First-principles data

PBEsol+DMFT gives a neutral titanium antisite on the platinum site (site 1 of 4) in TiPt9Pd2 in P4/mmm (24-atom cell) a max. long-lived d moment (PM state) of 0.196 μB and a max. d-shell μ_inst of 1.586 μB. PBEsol+DMFT gives neutral hydrogen in an interstitial position in Ti2Fe3Sb2 in R3m (28-atom cell) a max. long-lived d moment (PM state) of 0.476 μB and a max. d-shell μ_inst of 1.639 μB. PBEsol+DMFT gives a zinc substitutional on copper in 3R-CuFeO2 (25% Zn) a max. long-lived d moment (PM state) of 4.747 μB and a max. d-shell μ_inst of 4.771 μB. PBEsol+DMFT gives the (001) surface of HfCoAs in Pnma (10.7 Å film) a max. long-lived d moment (PM state) of 0.300 μB, a max. d-shell μ_inst of 1.456 μB and a quasi-particle mass in units of the bare band mass of 1.297. PBEsol+DMFT predicts that Ag substituting for Ca in CaMnC2O6 in R-3 (1 in 4) has a max. long-lived d moment (PM state) of 4.844 μB and a max. d-shell μ_inst of 4.859 μB. PBEsol+DMFT gives a platinum substitutional on aluminum in MnAl in Pm-3m (1 in 16) a max. long-lived d moment (PM state) of 2.725 μB and a max. d-shell μ_inst of 3.078 μB. PBEsol+DMFT predicts that a magnesium substitutional on titanium in L12 TiAl3 in Pm-3m (1 in 8) has a max. long-lived d moment (PM state) of 0.181 μB and a max. d-shell μ_inst of 1.668 μB. PBEsol+DMFT gives the (110) surface of TiMnFeCo in F-43m (4.0 Å film) a max. long-lived d moment (PM state) of 3.578 μB and a max. d-shell μ_inst of 3.724 μB. PBEsol+DMFT predicts that RbCo2Se2 in I4/mmm has a max. long-lived d moment (PM state) of 0.654 μB and a max. d-shell μ_inst of 1.582 μB. PBEsol+DMFT predicts that FeCo2Ge2 in Pmma has a max. long-lived d moment (PM state) of 2.067 μB and a max. d-shell μ_inst of 2.443 μB. PBEsol+DMFT predicts that a tungsten substitutional on manganese in L10 PtMn (1 in 16) (remark: not the ground state) has a max. long-lived d moment (PM state) of 3.872 μB and a max. d-shell μ_inst of 3.982 μB. PBEsol+DMFT predicts that Fe2Pt3 (100) in Fdd2 (6.9 Å film) has a max. long-lived d moment (PM state) of 2.899 μB and a max. d-shell μ_inst of 3.034 μB. PBEsol+DMFT predicts that Ti2Mn3Si in P63/mmc has a max. long-lived d moment (PM state) of 0.500 μB, a max. d-shell μ_inst of 2.018 μB and a quasi-particle mass in units of the bare band mass of 1.499. PBEsol+DMFT gives a neutral Co-on-Pd antisite in Co3PdN in Pm-3m (35-atom cell) a max. long-lived d moment (PM state) of 1.776 μB and a max. d-shell μ_inst of 1.952 μB. PBEsol+DMFT predicts that a neutral O vacancy (site 2 of 3) in RhPO5 in C2/c (28-atom cell) has a max. long-lived d moment (PM state) of 0.151 μB and a max. d-shell μ_inst of 1.430 μB. PBEsol+DMFT predicts that a neutral cobalt antisite on the scandium site in Sc2Co6B in Fm-3m (36-atom cell) has a max. long-lived d moment (PM state) of 0.780 μB and a max. d-shell μ_inst of 1.632 μB.